Calculated properties

With SevenNet-0 (machine-learned potential), we obtain for Cu₂CaSe₂ [P-3m1, no. 164] (remark: without LO-TO splitting) a highest phonon wavenumber at q = 0 (without LO–TO splitting) of 191 cm-1.

Calculations on ordered Cd₀.₄Hg₀.₆Te [I-4m2, no. 119] with DFT (PBEsol) (remark: without LO-TO splitting) yield a highest phonon wavenumber at q = 0 (without LO–TO splitting) of 151 cm-1.

Calculations on UNi2In [Fm-3m] (+1.2% biaxial strain in the (001) plane) with SevenNet-l3i5 (machine-learned potential) (remark: without LO-TO splitting) yield a highest phonon wavenumber at q = 0 (without LO–TO splitting) of 153 cm-1.

With PET-OMat-S (machine-learned potential), we obtain for VLiNaF₆ [P312, no. 149] (remark: without LO-TO splitting) a highest phonon wavenumber at q = 0 (without LO–TO splitting) of 568 cm-1.